otherwise adsorbate-free Ge(001)-(2×1), reaction PHC(CH3)3* → PC(CH3)3* + H* (decomposition of an adsorbed fragment; the group's H moves to a surface Ge atom that is bonded to its site, and its P atom bonds to a surface Ge atom that is bonded to its site) at neighbouring atoms of two dimers in one row (Ge-PHC(CH3)3 and Ge-H), 2.56 nm² cell
functional: HSE06-D3(BJ)//r2SCAN+rVV10
remark: not checked against measurements
net energy change on reaction, ΔE: 0.14 eV
E_rxn to the product, at the best site located: 0.13 eV

the reaction CCH2CCHCHCC* → CCHCHCC* + CH2C* on Ir(100)
functional: rev-vdW-DF2
remark: not checked against measurements
Δ_rE for separately adsorbed species: 0.28 eV

reaction Al(iPr-amd)(CH3)2* → Al(iPr-amd)(CH3)* + CH3* on Al/Cu-terminated θ-CuAl2(101), iPr-amd: N,N'-diisopropylacetamidinate
functional: rev-vdW-DF2
remark: this method puts whole depositions too far uphill
Δ_rE for separately adsorbed species: -0.48 eV

reaction Ti(C6H6)2* → Ti(cyclo[CCHCHCHCHCH])(C6H6)* + H* on Si/Ti-terminated C54-TiSi2(131) (axes a < b < c)
functional: rev-vdW-DF2
remark: this method puts whole depositions too far uphill
Δ_rE for separately adsorbed species: -1.54 eV

fluorinated (111)-oriented slab of bixbyite Y2O3 with 3.1 × 10¹⁴ fluorine atoms per cm², ligand transfer F* + TiCl4 → Cl* + TiFCl3, which hands Cl to a top Y atom (originally bonded to 3 O and 3 F), 1.94 nm² cell
functional: rev-vdW-DF2//r2SCAN+rVV10
remark: not checked against measurements; the ligand ends on another atom
reaction energy from the separated reactants to the separated products: -0.54 eV

α-cristobalite SiO2(101) with 4.9 single silanols per nm², etch step (*O)SnF3 + H2O(g) → *OH + SnF3(OH)(g) (H2O breaking the last Sn-O back bond; once the site has reacted with 2 HF; Sn in place of the reacting Si atom; the site also has a dative bond to *OH), 1.63 nm² cell
functional: HSE06-D3(BJ)//r2SCAN+rVV10
remark: not checked against measurements; other bonds change too
reaction energy from separated reactants to separated products: 1.33 eV
ΔE_rxn from isolated reactants to adsorbed products (before desorption): -0.35 eV

AlH(CH3)2Cl* → AlH(CH3)2* + Cl* on the Al-terminated Ni2Al3(10-11) surface
functional: r2SCAN+rVV10//rev-vdW-DF2
remark: this method puts whole depositions too far uphill
Δ_rE for separately adsorbed species: -0.11 eV

GaP(110), otherwise clean, reaction H* + H* → H2(g) (recombinative desorption) at two bonded surface atoms (Ga-H and P-H), 1.25 nm² cell
functional: HSE06-D3(BJ)//r2SCAN+rVV10
remark: not checked against measurements; a state may be no true minimum
ΔE to the adsorbed products (before desorption): 0.42 eV
gaseous product desorption energy: 0.12 eV

otherwise bare InN(10-10), reaction SiH4(g) + NH2* → NH(SiH3)* + H2(g) (exchange with a surface group; the molecule's Si atom gives one of its own H atoms to the leaving group, and takes the surface's) at a surface In atom, a neighbouring N bears H, 1.61 nm² cell
functional: rev-vdW-DF2//r2SCAN+rVV10
remark: not checked against measurements; the surface rearranged as it relaxed
reaction energy from separated reactants to separated products: -0.36 eV

the reaction PtF* + H* → Pt* + HF* on Pt(111)
functional: rev-vdW-DF2
remark: this method puts whole depositions too far uphill
Δ_rE for separately adsorbed species: 0.43 eV

surface reaction Mo(NH3)Br(ads) → MoBr(ads) + NH3(ads) on Mo/N-terminated β-Mo2N(001)
functional: r2SCAN+rVV10//rev-vdW-DF2
remark: this method puts whole depositions too far uphill; the program warned about an electronic state
Δ_rE for separately adsorbed species: 0.06 eV

bare GaSb(110), etch step (*Cl)(*SbCl)GaCl2 → the surface without it + GaCl3(g) (GaCl3 leaving; once the site has reacted with 3 Cl2), 1.58 nm² cell
functional: HSE06-D3(BJ)//r2SCAN+rVV10
remark: not checked against measurements; it's only for a move to another site; other bonds change too
reaction energy with the adsorbed products as the final state: -1.17 eV

formation of SiH3* and Cl* from SiH3Cl* on the Co/Si-terminated CoSi(100) slab at an initial coverage of 13.7 Si* per nm², 1.17 nm² cell
functional: optB88-vdW//rev-vdW-DF2
remark: not checked against measurements
Δ_rE for separately adsorbed species: -1.13 eV

the reaction Si(CH3)2(CHCH2)* → Si(CH3)(CHCH2)* + CH3* on Al/Cu-terminated η2-CuAl(001) (axes b < c < a)
functional: optB88-vdW//rev-vdW-DF2
remark: not checked against measurements
Δ_rE for separately adsorbed species: 0.22 eV

clean Ge(001)-(2×1), reaction Bi (second layer) + Ge (top layer) → Bi (top layer) + Ge (second layer) (direct exchange between the top two layers; the two bonded atoms swap places directly, with no adatom or vacancy to help), 2.56 nm² cell
functional: r2SCAN+rVV10
remark: not checked against measurements
net energy change on reaction, ΔE: -1.02 eV

ZrF* decomposition into Zr* and F* on the Al-terminated (110) surface of D0₂₃-structured ZrAl3
functional: rev-vdW-DF2
remark: this method puts whole depositions too far uphill
Δ_rE for separately adsorbed species: 0.70 eV

reaction MoO2(acac)2* + O* → MoO2(CH3C(O)CHC(CH2)O)(acac)* + OH* on Mo(111), acac: acetylacetonate
functional: optB88-vdW//rev-vdW-DF2
remark: this method puts whole depositions too far uphill
Δ_rE for separately adsorbed species: -0.48 eV

H elimination from adsorbed SiHOCH3 to adsorbed SiOCH3 on Si-terminated ZrSi2(021) (lattice axes c < a < b)
functional: RPBE//rev-vdW-DF2
remark: not checked against measurements
Δ_rE for separately adsorbed species: -0.90 eV

bare (110) surface of rutile SnO2, etch step *SnCl2 + HCl(g) → *SnCl2-Cl + H (on 1 O) (HCl splitting its H-Cl bond; once the site has reacted with 2 HCl), 1.29 nm² cell
functional: r2SCAN+rVV10
remark: not checked against measurements; a surface atom is also pulled from its site; other bonds change too; sensitive to the slab's thickness; the product isn't quite the equation's
E(product) − E(separated reactants): -2.18 eV

As2Se3 in non-crystalline form, reaction As-Se + HF → As-F + H-Se of one molecule with one As-Se bond, at one 2.41 Å bond picked as typical, with the attacked As bonded to 3 Se, and the leaving Se to 2 As at an angle of 94° to the bond
functional: PBE0-D3(BJ) on r2SCAN+rVV10 geometries
remark: the same calculation in r2SCAN+rVV10 missed its lab check on reaction energies; a learned potential made the glass
reaction energy ΔE referenced to the isolated molecule and the bare glass, negative if favorable: 0.55 eV

surface step SiH4* → SiH3* + H* on the Ni termination of δ-Ni2Si(100) (cell axes b < a < c) covered beforehand with 5.7 CO per nm², 1.05 nm² cell
functional: r2SCAN+rVV10//rev-vdW-DF2
remark: not checked against measurements; the layer rearranges into a higher form than its reference, and a lower one may exist; it may split as it lands
Δ_rE for separately adsorbed species: -0.04 eV

amorphous TiSi2O6, reaction Ti-O + NH3 → Ti-NH2 + H-O of one molecule with one Ti-O bond, at one 1.82 Å bond picked for a low transition state, with the attacked Ti bonded to 6 O, and the leaving O to 1 Si and 1 Ti at an angle of 140° to the bond
functional: rev-vdW-DF2 on r2SCAN+rVV10 geometries
remark: the same calculation in r2SCAN+rVV10 missed its lab check on reaction energies; a learned potential made the glass; other bonds change too; the search is unsure in glasses with a metal; the attacked bond doesn't fully break
reaction energy ΔE referenced to the isolated molecule and the bare glass, negative if favorable: -0.32 eV

surface reaction HCHO* → HCO* + H* over Ru(0001) at a Me-amd coverage of 3.1 per nm², 1.59 nm² cell, Me-amd: N,N'-dimethylacetamidinate
functional: r2SCAN+rVV10//rev-vdW-DF2
remark: not checked against measurements; an adsorbed state may be short-lived
Δ_rE for separately adsorbed species: -0.50 eV

reaction H2O* + O* → 2 OH* on Al/Rh-terminated RhAl(110) precovered with 8.9 O per nm², 1.01 nm² cell
functional: RPBE//rev-vdW-DF2
remark: not checked against measurements; the surface itself rearranges; the layer rearranges into a higher form than its reference, and a lower one may exist; may include a further rebuilding of the surface
Δ_rE for separately adsorbed species: -0.75 eV